Computed values

1. FeCoPtNi in Pmmm, #47, subjected to -1% equibiaxial strain parallel to (001), a {001} plane of the underlying tetragonal lattice: DFT (PBE) density of states N(E) averaged over approximately EF ± 0.4 eV 0.818 states/eV per atom, degree of spin polarisation around EF -43.43 %, max. atomic spin moment ms 2.902 Bohr magnetons
2. TiWCN in P3m1, Zr substituting for Ti, 25% Zr: DFT (PBEsol) density of states N(E) averaged over approximately EF ± 0.4 eV 0.392 states/eV per atom, degree of spin polarisation around EF -4.54 %, total magnetization of the cell 2.542 Bohr magnetons, max. atomic spin moment ms 0.401 Bohr magnetons
3. Li2AgP in P63/mmc, #194, Cd_Li, with 25% cadmium: optB88-vdW density of states N(E) averaged over approximately EF ± 0.4 eV 0.214 states/eV per atom
4. MnP-type platinum silicide: DFT (PBEsol) density of states N(E) averaged over approximately EF ± 0.4 eV 0.254 states/eV per atom
5. rhenium ditelluride (ReTe2) in Pa-3, #205: DFT (PBE) (remark: doubtful) density of states N(E) averaged over approximately EF ± 0.4 eV 1.028 states/eV per atom
6. niobium phosphide (NbP) in P-6m2, #187, Cr_Nb, doped with 5.56% chromium and biaxially strained by +1.5% in the (0001) plane: DFT (PBEsol) density of states N(E) averaged over approximately EF ± 0.4 eV 0.336 states/eV per atom
7. In3GaGeTe5 in C2, #5, Bi_Te (site 5 of 5), substituted fraction x = 1/15: DFT (PBEsol) density of states N(E) averaged over approximately EF ± 0.4 eV 0.386 states/eV per atom
8. MnPdAs in P31m, #157: DFT (PBE) density of states N(E) averaged over approximately EF ± 0.4 eV 0.518 states/eV per atom, degree of spin polarisation around EF -4.41 %, max. atomic spin moment ms 3.765 Bohr magnetons